First-principles data

[r²SCAN+rVV10] film of cubic ruthenium aluminide (110) on rhombohedral Bi₄Se₃(0001): work of separation = 1.72 J m-2, shortest film–substrate distance = 2.46 angstrom, contact potential difference V_CPD = -0.17 eV